crystal; functional; remark; E_segr vs the solute in its ground-state site in bulk Ir (<0 = bound) [eV]
S diffusion along the Σ5 (001) twist grain boundary in fcc Ir; RPBE; the same calculation in r2SCAN missed its lab check; -1.54